DFT results

* tetragonal NbEuNaKO<sub>5</sub>(100) slab (P4/nmm), 11.3 Å film: DFT (PBEsol) net magnetic moment μ 0.67 μ_B/atom
* tetragonal MnMgSe<sub>2</sub> (P-4m2): CAM-B3LYP net magnetic moment μ 1.25 μ_B/atom
* orthorhombic Sn<sub>6</sub>Au<sub>2</sub>Mn (Immm): DFT (PBEsol) net magnetic moment μ 0.29 μ_B/atom
* Y2MnAsO8 (I-4m2): hybrid DFT (HSE06) net magnetic moment μ 0.17 μ_B/atom